Calculated properties

Crystal & Symmetry & System & experimental value & Method & Remark & Result \\
\hline
cubic MgTlInZnF₆ & F-43m, No. 216 & - & - & PET-MAD-S 1.6 (machine-learned potential) & - & volume 13.7 Å³ per atom \\
rhombohedral InSbGeTe₄ & R3m, No. 160 & - & - & r²SCAN+rVV10 & - & formation energy -0.19 eV per atom \\
Sn6S3SeTe2 & C2/m & - & - & PBEsol & - & density 5.989 g/cm³; mean distance to the nearest neighbour 2.917 Å; lattice constant a 13.89 Å; lattice constant b 4.223 Å; lattice constant c 11.92 Å; β of the conventional cell 115.0 ° \\
epsilon-Ag3Sn & Pmmn & +1.5% uniaxial strain along [010], other dimensions held & - & PBEsol & without LO-TO splitting & highest zone-center phonon 158 cm⁻¹ \\
hexagonal GaBNAs & P-6m2, No. 187 & - & - & rev-vdW-DF2 & doubtful: the gap is so narrow that the bands may be inverted & electron effective mass 0.10 electron masses \\
tetragonal LaAuZn₃ & I4mm, No. 107 & - & - & PBEsol & - & density of states within about 0.2 eV of the Fermi level 0.686 states/eV per atom; Drude plasma energy (mean over directions) 5.415 eV; Drude plasma energy (in the basal plane) 5.746 eV; Drude plasma energy (along c) 4.682 eV; resistivity times mean free path, ρλ (mean over directions) 10.04 10⁻¹⁶ Ω m²; resistivity times mean free path, ρλ (in the basal plane) 8.671 10⁻¹⁶ Ω m² \\
rhombohedral CuSiBiS & R3m, No. 160 & - & - & PET-OMAD-S (machine-learned potential) & - & volume 22.5 Å³ per atom \\
Cd2SnS2Te & P3m1 & on the lattice of Cd2ZnS2Te & - & PBEsol & - & lowest optical phonon at the zone centre (negative if imaginary) -45.25 cm⁻¹ \\
orthorhombic HfTaTi₂N₄ & Pmm2, No. 25 & lattice parameters set to HfZrTi₂N₄ values & - & optB86b-vdW & - & density of states within about 0.2 eV of the Fermi level 0.433 states/eV per atom \\
rhombohedral Pb₄SnSTe₄ & R-3m, No. 166 & - & - & PBEsol & - & bulk modulus 48 GPa \\
tetragonal ordered Cd₀.₇₅Zn₀.₂₅Se & P-4m2, No. 115 & - & - & MS1 & - & electron effective mass 0.09 electron masses \\
orthorhombic Al₂S₃ & Imm2, No. 44 & - & - & PBEsol & - & bulk modulus 33 GPa \\
LiC2HO2 & P-1 & +1.5% uniaxial strain along [100] & - & r²SCAN+D3(BJ) & - & mean electronic relative permittivity 2.641; long-wavelength refractive index (mean over directions) 1.625 \\
trigonal SrCa₂As₂ & P-3m1, No. 164 & under biaxial strain of +1.2% in the (0001) plane & - & PBEsol+D3(BJ) & - & mean electronic relative permittivity 7.513; long-wavelength refractive index (mean over directions) 2.741; birefringence (extraordinary less ordinary index) 0.115 \\
tetragonal ordered Ca₃Mg₀.₅Cd₁.₅In₀.₅Ga₀.₅ & I4mm, No. 107 & - & - & r²SCAN+D3(BJ) & - & density of states within about 0.4 eV of the Fermi level 0.557 states/eV per atom; energy of mixing from Ca6MgCd3Ga2 and Ca6MgCd3In2 in the I4mm structure 5.703 meV/atom \\
orthorhombic ordered PbSe₀.₆Te₀.₄ & Immm, No. 71 & - & - & SCAN+rVV10 & - & calculated band gap 0.44 eV \\
tetragonal NiAgCu₂ & P4mm, No. 99 & - & - & MACE-MPA-0 (machine-learned potential) & - & lowest optical phonon at the zone centre (negative if imaginary) 96.79 cm⁻¹ \\
hexagonal Ca₂Zn₂SiAs & P-6m2, No. 187 & - & - & PET-OMAD-S (machine-learned potential) & - & elastic constant C44 32.23 GPa; Poisson's ratio (Hill average) 0.234; longitudinal speed of sound in a polycrystal 4.925 km/s; transverse speed of sound in a polycrystal 2.903 km/s; elastic Debye temperature 348.1 K \\
trigonal AlSiCN & P3m1, No. 156 & under biaxial strain of +2.4% in the (0001) plane & - & LDA & - & static dielectric constant 10.3 \\
orthorhombic PbCaO₂ & Pnma, No. 62 & at 8 GPa & - & PBEsol & without LO-TO splitting & highest zone-center phonon 553 cm⁻¹ \\
M'-type LuTaO₄ & - & - & - & r2SCAN & - & formation energy -3.55 eV per atom \\
rhombohedral ordered Sc₀.₄In₀.₄Ga₀.₂N & R-3m, No. 166 & - & - & r2SCAN & - & formation energy -0.84 eV per atom \\
monoclinic HgPb₂Br₄ & C2/m, No. 12 & - & - & PBEsol & - & transverse speed of sound in a polycrystal 0.879 km/s; elastic Debye temperature 87.99 K \\
2H-MoTe₂ & - & +1% axial strain in the [11-20] direction & unstrained MoTe2 (2H, P63/mmc): band gap = 1.0 eV (bulk, indirect) & HSE06 & - & calculated band gap 1.18 eV \\